We ran r2SCAN ΔSCF on r2SCAN+rVV10 geometries on a C atom (in a molecule with no bond to the surface; bonded to 3 H and Si; one of 3 alike) of intact adsorbed SiMe3(NEt2) on amorphous SiO2 surface with OH at an areal density of 4.1 nm⁻² (coverage 0.69 per nm²) (remark: not checked against measurements; one small patch, and a learned potential made the glass; the surface is metastable, as it has a lower form; at best metastable, as a reacted form is lower) and found that its core-level C 1s binding-energy shift (relative to C bonded to 3 H and Si in gaseous SiMe3(NEt2)) is -0.09 eV, its initial-state part of the C 1s shift (relative to C bonded to 3 H and Si in gaseous SiMe3(NEt2)) is 0.58 eV and its final-state (screening) part of the C 1s shift (relative to C bonded to 3 H and Si in gaseous SiMe3(NEt2)) is -0.67 eV.